Calculated properties

CaGe2Bi2 in P21/m; r2SCAN meta-GGA; volume 28.9 Å³ per atom
LuMoO$_3$ in #182; r2SCAN meta-GGA; density 8.19 g/cm³; energy above competing phases 179 meV/atom; cohesive energy 6.42 eV/atom